Crystal & Space group & Method & Result \\
\hline
Li7TaO6 & R3 & GGA-PBE & harmonic mean of the directional hole effective masses 1.175 m_0 \\
Sn$_{3}$HfO$_{8}$ & C2/m & SevenNet-l3i5 (machine-learned potential) & V/N 13 A^3/atom \\